Crystal, Symmetry, Method, Density [g/cm³], Mean distance to the nearest neighbour [Å], Lattice constant a [Å], Lattice constant c [Å], Mean distance from the Ta site to its 14 nearest neighbours [Å]
CuRuTa2, P4/mmm, DFT-r2SCAN, 14.28, 2.707, 3.212, 17.80, 2.892